Computed values

crystal	space group	system	theory	remark	result	measured
tetragonal Al₅CoZr	No. 123	-	HSE06	doubtful: it includes the strain energy of another functional's geometry	formation energy -0.48 eV/atom	-
Mo2Cr3Fe	R-3m	+3% uniaxial strain along [11-20], other dimensions held	PET-OMat-S (machine-learned potential)	-	energy relative to the unstrained cell 11.00 meV/atom; uniaxial stress, positive in tension 8.725 GPa	-
tetragonal ordered TiZn₀.₇₅Hg₀.₂₅	No. 139	-	PBEsol	without LO-TO splitting	highest zone-center phonon 283 cm-1	-
L12 FeNi₃	No. 221	-	r2SCAN+rVV10	-	density of states within about 0.4 eV of the Fermi level 0.603 states/eV per atom; spin polarisation near the Fermi level -57.04 %; largest spin moment on one atom 3.200 μB	ordered moment = 3.1 μB (single crystal, for Fe, 300 K, atomically ordered, neutron scattering)